WC predicts that the neutral tin vacancy ($\mathrm{V_{Sn}}$) in Rh$_2$CdSn in Fm$\bar{3}$m (32 atoms per supercell, pure elements as reference) (remark: doubtful: it includes the strain energy of another functional's geometry) has a formation energy of 2.67 eV.
SevenNet-0 (machine-learned potential) predicts that Cu$_5$NiO$_8$ in R$\bar{3}$m has a VRH shear modulus G of 21.01 GPa, a VRH-averaged elastic modulus E of 60.08 GPa, a maximum phonon frequency at Γ (simulation cell) of 521.3 cm⁻¹, a mixing energy relative to Ni$_3$O$_4$ and Cu$_3$O$_4$ in the Fd$\bar{3}$m structure of -12.44 meV per atom, a Poisson's ratio (Voigt–Reuss–Hill average) of 0.430 and a longitudinal sound velocity v$_l$ (polycrystalline) of 5.412 km/s.
LDA predicts that GaAlNP in P2221 has a computed E$_g$ of 0.00 eV.
optB88-vdW predicts that the (11$\bar{2}$0) GaBP$_2$ surface in R3m (3.5-Å-thick slab) has a VBM depth below vacuum of 5.62 eV.
MACE-MPA-0 (machine-learned potential) gives the neutral aluminum vacancy ($\mathrm{V_{Al}}$) in ScAlO$_3$ in R3c (40 atoms per supercell, pure elements as reference) a formation energy of 11.54 eV.
PBE predicts that the neutral tin vacancy ($\mathrm{V_{Sn}}$) in a sheet of SnBiSbTe$_4$ (28 atoms/cell) (remark: doubtful) has an electron work function of 5.15 eV.
PBE gives the (1 0 0) Co$_2$NiSi$_6$ surface in Immm (7.5-Å-thick slab) an electron work function of 5.00 eV.
r2SCAN gives the neutral nitrogen vacancy ($\mathrm{V_{N}}$) (site 2 of 4) in ordered Hf$_{0.25}$Zr$_{0.5}$Ti$_{0.25}$N in Pmm2 (32 atoms/cell) a N(E) within ~0.4 eV of E$_F$ of 0.374 states/eV per atom.
PET-OMat-S (machine-learned potential) gives In$_2$NP in Pmc2$_1$ an average volume per atom of 20.8 A^3/atom.
PBE predicts that neutral interstitial carbon ($\mathrm{C_{i}}$) in ZrTa$_2$C$_3$ in Pmmn (24 atoms/cell) has a maximum displacement of a host atom from its unrelaxed position of 0.356 Å.
optB88-vdW gives neutral interstitial platinum ($\mathrm{Pt_{i}}$) in ordered PtS$_{0.4}$Se$_{1.6}$ in P$\bar{3}$m1 (45 atoms per supercell, pure elements as reference) (remark: doubtful: it includes the strain energy of another functional's geometry) a formation energy of 2.63 eV.
PBEsol predicts that the (100) surface of BaZnAsF in P4/nmm (4.2 Å film) has a VBM depth below vacuum of 3.94 eV.
PBE+D3 gives the (1 0 1) tetragonal LaOCl surface (14.2-Å-thick slab) (remark: doubtful: it includes the strain energy of another functional's geometry) a surface energy σ of 1.02 J m⁻².
PBEsol gives the (1 1 0) LaZn$_2$ surface in Imma (9.8-Å-thick slab) an average distance from each atom to its closest neighbor of 2.719 Å, a film thickness measured between the outermost atomic centers of 8.753 Å and a shortest interatomic distance of 2.561 Å.
r2SCAN predicts that the (100) surface of FeMoAs2 in Pmn21 (10.0 Å film) (remark: doubtful: it includes the strain energy of another functional's geometry) has a surface energy σ of 1.44 J m⁻².
LAK gives galena (PbS) in Fm$\bar{3}$m a computed direct band gap of 0.968 eV. Measurements on it find a smallest direct gap of 0.41 eV (rocksalt, 300 K).
PBE gives MgTe in F$\bar{4}$3m a cell length a of 6.502 Å, a D$_{calc}$ of 3.671 g/cm3, an average distance from each atom to its closest neighbor of 2.815 Å and a shortest interatomic distance of 2.815 Å. Measurements on MgTe (F-43m) find a = 6.42 Å (zincblende). Measurements on MgTe (hexagonal, P63mc) find a density of 3.86 g/cm³.
rSCAN predicts that the (0 0 1) rock salt ZnO surface (4.3-Å-thick slab) has a VBM depth below vacuum of 5.43 eV. In the lab, ZnO (P63mc) shows an ionisation energy of 7.92 eV.
PBEsol predicts that PtInSn in Pmmn (remark: without LO-TO splitting) has a top zone-centre optical mode of 171 cm⁻¹.
PBE predicts that ordered SiTe$_{0.5}$S$_{1.5}$ in C2 has an electron effective mass m* of 0.53 m_e.
rev-vdW-DF2 gives an atomically thin sheet of ordered GeS$_{0.5}$Se$_{0.5}$ in Pmc2$_1$ (3-layer) a cleavage energy of 0.53 J m⁻².
PBE gives the (0 0 1) WGeSi surface in C2/m (12.2-Å-thick slab) an electron work function of 4.81 eV.
PET-OMat-S (machine-learned potential) gives the neutral hafnium vacancy ($\mathrm{V_{Hf}}$) in HfZrTiN$_3$ in P3m1 (24 atoms per supercell, pure elements as reference) a formation energy of 2.84 eV.
PBE predicts that the (110) surface of Li3Sb in Fm-3m (4.6 Å film) has a VBM depth below vacuum of 3.48 eV. As measured, Li3Sb (α, Na3As type, P63/mmc) has an ionisation energy of 3.9 eV (photoemissive threshold).